* As2Te5 (C2/m), -1% (100) biaxial strain: vdW-DF2 D(E) averaged from about 0.2 eV below to about 0.2 eV above E_F 0.090 states/eV per atom
* PdNi3Au3In3 (P3m1), -2.4% (0001) biaxial strain: SOGGA11 D(E) averaged from about 0.2 eV below to about 0.2 eV above E_F 0.557 states/eV per atom, elastic strain energy 13.77 meV/atom, average in-plane stress (tensile positive) -4.966 GPa
* CuAuSn (I4/mmm), +3% biaxial strain in the (001) plane, other dimensions held: DFT (LDA) D(E) averaged from about 0.2 eV below to about 0.2 eV above E_F 0.308 states/eV per atom, elastic strain energy 20.35 meV/atom, average in-plane stress (tensile positive) 5.864 GPa
* BaCuZn2 (R3m): MS1 D(E) averaged from about 0.2 eV below to about 0.2 eV above E_F 0.545 states/eV per atom, average Fermi velocity 5.668 10⁵ m/s, total-energy difference E − E_Cmcm 4.75 meV/atom